According to MS-B86bl, Ti2MnVPt4 (space group Cmmm, No. 65) has a net magnetic moment of 0.8 μB per atom. According to r²SCAN, Eu2O2S (space group P-3m1) has a net magnetic moment of 2.4 μB per atom. According to r²SCAN, MnPtCl6 (space group R-3, No. 148) has a net magnetic moment of 0.0 μB per atom. According to r²SCAN, CsEuS2 (space group P6_3/mmc, No. 194) has a net magnetic moment of 1.5 μB per atom.